Calculated properties

At the DFT-r2SCAN level, CdN4H8Cl2 [C2/m, #12] shows a median of the energy distribution of optical transitions of 10.61 eV.
According to DFT-PBEsol, CsNa2P [R-3m, #166] (on the lattice of CsNa2As) has a G_VRH of 8.44 GPa, a Hill-averaged Young's modulus of 20.29 GPa, a C11 of 40.78 GPa, a C12 of 9.46 GPa and a C13 of 0.07 GPa.
According to DFT-HSE06, ordered Hg0.4Mg0.6Se0.6Te0.4 [Cm, #8] has a calculated band gap of 1.43 eV.
According to DFT-r2SCAN, Zr3Co8In [P3m1, #156] (no spin) has an a-axis lattice constant of 4.824 Å, a c lattice constant of 7.914 Å, a crystallographic density Dx of 8.952 g/cm3 and a mean distance to the closest neighbouring atom of 2.529 Å.